GGA-PBEsol run on IrPdGe (iridium palladium germanide) in P4/nmm, bismuth at the germanium position, 1/8 substitution finished: energy of substitution = 1.12 eV
WC run on 2H-tantalum disulfide in P6₃/mmc, 2D slab, 3 monolayers finished: computed bandgap energy = 0.00 eV